Calculated properties

HSE06 run on Ga₃Al₂N₄P in No. 8, biaxially strained by -2% in the (010) plane finished: calculated smallest valence-to-conduction band gap at the same k-point = 1.895 eV, strain energy per atom = 11.68 meV atom⁻¹, average in-plane normal stress (+ tensile, − compressive) = -7.680 GPa